At the BEEF-vdW, on RPBE's structures level, the (01-15) surface plane of Fe4Si (space group R-3m) (slab: large) shows an adsorption energy of COOH by BEEF-vdW of -1.22 eV, an adsorption energy of HCOO by BEEF-vdW of -1.69 eV and an adsorption energy of COOH less that of HCOO by BEEF-vdW of 0.47 eV.